Calculated properties

Crystal, Case, Method, Remark, Isotropic ¹⁰¹Ru hyperfine coupling a [MHz], Axial ¹⁰¹Ru hyperfine coupling b (A∥ = a + 2b) [MHz]
corundum (aluminium oxide), "Ru interstitial (Ru_{i}), charge -1, spin 1/2, about C1 symmetry, nucleus: Ru with 4 O at 2.01 to 2.52 Å and 3 Al at 2.19 to 2.28 Å, part of the defect and with the most spin", PBEsol on HSE06 geometries, "transition-metal guests' couplings missed their lab check; this charge is never the stable one; the orbital term is left out, and may be large", -131, 24.7